First-principles data

Formula & Symmetry & Case & Method & Remark & Result & experiment \\
\hline
MoPt2-type VNi$_2$(1 1 0) surface & - & 10.2-Å-thick slab & PBE & doubtful: it includes the strain energy of another functional's geometry & surface energy σ 2.20 J m-2 & - \\
MoSeTe & P63mc & sheet, 2 layers & HSEsol & - & calculated bandgap 1.15 eV & - \\
GeBiSbTe4 & - & neutral Ge-on-Te antisite (Ge_Te) (next to 3 Bi and 3 Sb) in a sheet, 28-atom supercell, elemental reference states & PBEsol & - & E$_{form}$ 1.49 eV & - \\
WGeSi(1 1 0) surface & I4mm & 9.2-Å-thick slab & PBE & - & WF 4.36 eV & - \\
Hf2Ti2NbN5 & Imm2 & (010) surface, 6.6 Å film & r²SCAN & doubtful: it includes the strain energy of another functional's geometry & surface energy σ 1.51 J m-2 & - \\
TaWMo$_2$S$_8$ & Pmm2 & neutral antisite tantalum on the molybdenum sublattice (Ta$_{Mo}$) (site 1 of 2), 24 atoms per supercell, pure elements as reference & rVV10 & - & E$_{form}$ -0.42 eV & - \\
CdI2-type MgBr$_2$ & - & isolated sheet, 1 monolayer & r2SCAN+D3(BJ) & - & calculated bandgap 5.75 eV & bulk MgBr2 (P-3m1): band gap 8.2 eV \\
HfTi$_4$VN$_6$ & P3m1 & - & rSCAN & - & mean density of states in a window of roughly ±0.4 eV centred on E$_F$ 0.479 states/eV per atom & - \\
WSeTe & - & P substituting for Se in a sheet, 1 in 12 & PBEsol & - & total spin moment per cell 1 Bohr magnetons; largest on-site spin moment 0.189 Bohr magnetons & - \\
HfZr$_2$N$_3$(0 0 1) surface & Immm & 19.3-Å-thick slab & PET-OMat-S (machine-learned potential) & - & surface energy σ 2.14 J m-2 & - \\
PbSi$_3$C$_3$Sn & - & neutral antisite tin on the lead sublattice (Sn$_{Pb}$) in a sheet, 32 atoms per supercell, pure elements as reference & MACE-MPA-0 (machine-learned potential) & - & E$_{form}$ -0.35 eV & - \\
In$_2$Al$_2$AsP$_2$Sb & Pm & - & r²SCAN & - & calculated bandgap 0.81 eV & - \\
Ta$_2$WSi$_6$(0 0 1) surface & C222 & 19.6-Å-thick slab & PBE & - & WF 4.03 eV & - \\
Pb$_6$S$_5$Se & P2/m & neutral antisite selenium on the sulfur sublattice (Se$_{S}$) (site 3 of 3), 24 atoms per supercell, pure elements as reference & PBEsol & - & E$_{form}$ 0.06 eV & - \\
Sn$_2$GeSe$_6$ & P-31m & isolated sheet, layer count 2 & PBE & - & ionisation energy 5.80 eV & - \\
SnSSe & C2/m & - & HSE06 & - & calculated E$_g$ (direct) 1.729 eV & - \\
CaZn$_3$O$_4$(0 1 0) surface & Amm2 & 11.8-Å-thick slab & r²SCAN & doubtful: the cells may differ in a second way, such as a distortion that only some of them made, so their differences needn't come from the stated change & surface energy σ 0.86 J m-2 & - \\
BaGeO3 & P212121 & - & r²SCAN & - & calculated bandgap 4.31 eV & - \\
SnO & Pmn21 & sheet, 2 layers & optB88-vdW & - & electron affinity 3.14 eV & SnO (P4/nmm): electron affinity 3.8 eV (printed film about 4 nm thick, UPS) \\
pilsenite (Bi$_4$Te$_3$) & R-3m & (11-20) surface plane, 8.9-Å-thick slab & PBEsol & - & ionisation energy 4.18 eV & - \\
Ge$_{11}$Si & P1 & neutral germanium vacancy (V$_{Ge}$) (site 3 of 11), calculated in a cell of 24 atoms & PBE & - & mean outward relaxation of the nearest neighbours around the defect -0.120 Å; maximum displacement of a host atom from its unrelaxed position 0.438 Å & - \\
In$_4$GaSb$_5$(0 1 0) surface & Cm & 9.3-Å-thick slab & PBE & - & surface energy σ 0.35 J m-2 & - \\
Hg$_2$Zn$_3$S$_5$(11-20) surface & R3m & 7.8-Å-thick slab & r²SCAN & doubtful: it includes the strain energy of another functional's geometry & surface energy σ 0.31 J m-2 & - \\
InP & - & (110)-oriented slab, ca. 8 Å thick & PBEsol & - & WF 4.80 eV & - \\
Al2Rh & P4/mmm & neutral Rh interstitial, 24-atom cell, Al-rich & PBE & - & E$_{form}$ -0.16 eV & - \\
In$_6$Te$_5$S & - & isolated sheet & HSEsol & - & calculated bandgap 2.34 eV & - \\
PbCdTe$_2$(11-20) surface & R-3m & 4.5-Å-thick slab & LDA & - & surface energy σ 0.27 J m-2 & - \\
BN & P-6m2 & isolated sheet, layer count 2 & LDA & doubtful & electron affinity 1.84 eV & BN (cubic, F-43m): electron affinity -0.3 eV \\
MoP2 & C2/m & (100) surface, 14.7 Å film & PBEsol & - & WF 4.65 eV & - \\
ZnCd$_3$Te$_3$Se & R3m & - & PBEsol & - & hole conductivity effective mass (directional harmonic mean) 0.167 mₑ; ΔH$_{mix}$ relative to ZnCd$_3$Te$_4$ (P-43m) and ZnCd$_3$Se$_4$ (P-43m) 11.27 meV/atom & - \\
Au3Ag2 & Immm & (001) surface, 7.2 Å film & PET-OMAD-S (machine-learned potential) & - & surface energy σ 1.21 J m-2 & - \\
Sb4Se3Te3 & Pm & - & MACE-MPA-0+D3(BJ) (machine-learned potential) & - & ΔE$_f$ -0.18 eV atom⁻¹ & - \\